Compound; Symmetry; Case; Functional; Remark; Result
LiCa2ReO6; No. 225; -; DFT (PBEsol); -; formation enthalpy -2.35 eV atom⁻¹
In2GaAlSe6; R3; +3% uniaxial strain along [0001]; DFT (r2SCAN); -; V/N 23.7 Å^3/atom
Sn3Ge4Si3; Cm; -2% biaxial strain in the (001) plane; DFT (PBEsol); -; calculated VBM–CBM gap 0.00 eV
Al5N2P2As; No. 8; -; MACE-MPA-0 (machine-learned potential); -; formation enthalpy -0.75 eV atom⁻¹
CuAlTe2; I-42d; +2.4% uniaxial strain along [110]; DFT (PBE); -; V/N 28.4 Å^3/atom
AgInPb2; No. 187; -; DFT (LDA); -; bulk modulus B 57 GPa
inverse Heusler Mn2CoAl; -; +2.4% isotropic strain within the (001) plane; MACE-MPA-0 (machine-learned potential); without LO-TO splitting; ω_max(Γ) 268 1/cm
CuTaO3; No. 167; -; MACE-MPA-0 (machine-learned potential); -; "GH 71.91 GPa; VRH-averaged elastic modulus E 193.2 GPa; frequency of the highest optical mode at Γ in the computed cell 809.2 1/cm; Voigt-Reuss-Hill Poisson ratio ν_VRH 0.343; isotropic aggregate VP 5.942 km s⁻¹; speed of sound (shear waves, polycrystal) 2.903 km s⁻¹"
IrOTe; No. 156; -; DFT (PBE); -; min. optical phonon freq. at Γ (imag. as negative) 153.3 1/cm
L12 PdCu3; Pm-3m; +1% biaxial strain in the (111) plane; DFT (PBEsol); without LO-TO splitting; ω_max(Γ) 248 1/cm
Cr3B4; No. 71; +1% isotropic strain within the (001) plane; DFT (PBE); -; "longest Cr–neighbour distance in the first coordination sphere 2.336 Å; lattice strain Δd/d0 of the (001) planes -0.535 %"
RhIr3O8; No. 65; +1% isotropic strain within the (001) plane; DFT (PBEsol); -; D(E) averaged from about 0.4 eV below to about 0.4 eV above EF 0.478 states/eV per atom
Sr2TiN2Cl2; I4/mmm; -; DFT (PBE); -; V/N 18.9 Å^3/atom
gallium antimonide (GaSb); No. 123; under 6 GPa pressure; revPBE+SOC; -; D(E) averaged from about 0.2 eV below to about 0.2 eV above EF 0.457 states/eV per atom
Mo4S3Se4Te; No. 8; -; DFT (LDA); doubtful; conduction-band effective mass 0.64 m₀
tetragonal PbTiO3; P4mm; -; hybrid DFT (HSE06); -; calculated VBM–CBM gap 2.94 eV
C40 tantalum digermanide; -; -; DFT (PBEsol); -; D(E) averaged from about 0.2 eV below to about 0.2 eV above EF 0.380 states/eV per atom
PdNb2S6; -; sheet; DFT (PBEsol); -; work function Φ 5.70 eV
epsilon-iron monosilicide; No. 198; -; WC; -; V/N 10.8 Å^3/atom
Pt2GeSi; No. 26; uniaxially strained by -4.5% along [010]; PET-OMat-S (machine-learned potential); -; "strain energy per atom 15.30 meV/atom; uniaxial normal stress (compression negative) -6.680 GPa"
GaTaC2; No. 186; -; GW (G₀W₀@PBE); -; calculated VBM–CBM gap 0.87 eV
Na2LiS3; Amm2; -2% biaxial strain in the (001) plane; SevenNet-l3i5 (machine-learned potential); -; "strain energy per atom 2.709 meV/atom; ⟨σ∥⟩ (tension positive) -1.059 GPa"
Ga3As2Sb; No. 44; -3% (100) biaxial strain, out-of-plane dimension fixed; HSE06@PBE; -; calculated VBM–CBM gap 1.17 eV
Ba2MnVSb4; I-4m2; -; DFT (PBEsol); not the ground state; "length of lattice vector a 4.346 Å; c 24.16 Å; ρ 6.315 g/cc; average nearest-neighbour interatomic distance 2.970 Å; distance from barium to the closest atom in its first coordination shell 3.502 Å; longest Ba–neighbour distance in the first coordination sphere 3.546 Å"
TiV2N3; No. 139; lattice fixed to that of TiNb2N3; WC; -; calculated VBM–CBM gap 0.00 eV
Gd2Zn2SiO7; No. 113; -; PBE+U; -; "length of lattice vector a 7.742 Å; c 5.328 Å"
Ga4P2AsSb; No. 160; -; DFT (PBE); -; min. optical phonon freq. at Γ (imag. as negative) 42.25 1/cm
Ru2Ir5Co5; No. 156; -2.25% isotropic strain within the (0001) plane; DFT (PBEsol); -; "spin polarisation in the vicinity of the Fermi level 0.32 %; ⟨σ∥⟩ (tension positive) -16.63 GPa"
In3GaAl2Sb6; No. 115; +1% isotropic strain within the (001) plane; MACE-MPA-0 (machine-learned potential); without LO-TO splitting; ω_max(Γ) 279 1/cm
PtNi3GeSi3; No. 6; -0.8% isotropic strain within the (001) plane; DFT (PBE); -; "length of lattice vector a 5.296 Å; unit-cell parameter b 3.428 Å; c 5.884 Å; ρ 8.210 g/cc; average nearest-neighbour interatomic distance 2.340 Å; distance from silicon to the closest atom in its first coordination shell 2.333 Å"
Pb3SnTi2O9; No. 123; -; DFT (PBE); -; "length of lattice vector a 4.027 Å; c 12.02 Å; ρ 8.352 g/cc; average nearest-neighbour interatomic distance 2.150 Å"
Sc2GaAl3N6; No. 12; C2/m ordering, 57% unlike pairs; DFT (PBE); -; "length of lattice vector a 9.503 Å; unit-cell parameter b 4.329 Å; c 6.033 Å; ρ 4.561 g/cc; average nearest-neighbour interatomic distance 2.101 Å"